Calculated properties

Fe2HfF8 [I-42m] by HSE06 hybrid DFT → largest single-site spin moment (m_max) 3.606 Bohr magnetons
YCoIn5 [P4/mmm], neutral In-on-Y antisite, 28-atom cell by HSE06 hybrid DFT → electronic DOS in a window of about ±0.4 eV centered on the Fermi energy 0.362 states/eV per atom
trigonal Sr₆RhPt [P3̄1c, no. 163] by TM → electronic DOS in a window of about ±0.4 eV centered on the Fermi energy 0.651 states/eV per atom
trigonal MgCdSSe [P3m1, no. 156], Vac_Cd× (site 1 of 3), 48-atom supercell, elemental reference states by r2SCAN meta-GGA (remark: doubtful) → defect formation enthalpy ΔHf 3.99 eV
Nb2CoSi2 [C2/m], (010) surface, 3.7 Å film by GGA-PBEsol → electronic DOS in a window of about ±0.2 eV centered on the Fermi energy 0.912 states/eV per atom
AgGeSiP3 [Cm], (010) surface, 5.6 Å film by r²SCAN+SOC → work function Φ 5.39 eV
Mg3Y3AgCuZn [P-6], neutral Y vacancy, 27-atom cell, from the pure elements by GGA-PBEsol → defect formation enthalpy ΔHf 2.49 eV
rhombohedral Zr₂TiMnS₆ [R3, no. 146], Vac_Zr× (site 1 of 2), 30-atom host supercell by GGA-PBEsol → mean outward relaxation of the nearest neighbours around the defect -0.034 angstrom, largest displacement of a host atom 0.274 angstrom
W4MoS10 [R3m], P substituting for S (site 5 of 10), 1 in 30 by rVV10 → substitutional energy 1.73 eV
Na2CrO4 [I-42m], neutral Cr-on-Na antisite, 28-atom cell by GGA-PBEsol → total spin moment per cell 5 Bohr magnetons, largest single-site spin moment (m_max) 2.472 Bohr magnetons
SrRh2Zn2 [I4/mmm], neutral Zn-on-Rh antisite (6-fold site), 30-atom cell by r2SCAN meta-GGA → mean outward relaxation of the nearest neighbours around the defect 0.048 angstrom, largest displacement of a host atom 0.259 angstrom
CdO [I4/mcm] by GGA-PBEsol → formation energy -0.98 eV per atom; vs observed: CdO (monteponite, Fm-3m): formation enthalpy = -258.35 kJ/mol
Mn3Fe5 [R-3m], (11-20) surface, 3.6 Å film by GGA-PBEsol (remark: not the ground state; doubtful) → surface energy γ 3.56 J m⁻²
rhombohedral Ta₆Ru₇(101̄1) [R3̄m, no. 166], 4.4 Å slab by HSE06 hybrid DFT → electronic DOS in a window of about ±0.2 eV centered on the Fermi energy 0.797 states/eV per atom
tetragonal Zr₂Co₂Au(100) [P4/mbm, no. 127], 3.4 Å slab by PBEsol+SOC → net magnetization 0.23 Bohr magnetons per atom
triclinic Ca₃Au₈Sn₃ [P1̄, no. 2], Sn_Ca× (next to 12 Au and 4 Sn), 28-atom host supercell by vdW-DF2 → electronic DOS in a window of about ±0.4 eV centered on the Fermi energy 0.399 states/eV per atom